Computed values

1. Sc2O2S (C2/c): DFT-PBEsol transverse speed of sound in a polycrystal 3.444 km/s, elastic Debye temperature 483.3 K